DFT results

Crystal; Space group; Case; Theory; Remark; NH3 dissociation barrier relative to the adsorbed molecule at the r2SCAN level [eV]; r2SCAN TS energy for NH3 dissociation relative to the gas-phase molecule and clean surface [eV]
Nd2HfN3; P-3m1; (10-12) surface; r2SCAN; on (10−12), N next to Hf, H to Hf and N; 0.39; -0.37
K2Sn2O3 (201) surface; I213; -; r2SCAN; on (201), N nearest to Sn, H to O; 0.02; -1.14